Calculated properties

SiO2 (space group P6222)
functional: BKS (force field)
energy relative to the P3221 phase: 11.43 meV per atom